| Crystal | Case | Theory | Remark | Result |
|---|---|---|---|---|
| Si(100)-(2×1), with one F on each dimer atom | one impact of a neutral 50 eV Ar atom, incident at 75° from the normal, on a line that passes 1.24 Å from F 1.5 Å above the top and 0.74 Å from F 1.5 Å above the top, slab at 0 K, depths below the host's highest atom, negative above it | r2SCAN molecular dynamics | one trajectory, not a mean | E_kin,slab(t = 26 fs) 0.07 eV; E_kin,slab(t = 30.2 fs) 0.15 eV; E_kin,slab(t = 35.5 fs) 1.67 eV; E_kin,slab(t = 43.7 fs) 4.69 eV; E_kin,slab(t = 61.8 fs) 3.86 eV; E_kin,slab(t = 80.1 fs) 3.52 eV |
| single S adatom on clean AlN(10-10) | - | r2SCAN+rVV10 | not checked against measurements | E_ads (vs. isolated atom, negative = bound) -3.579 eV |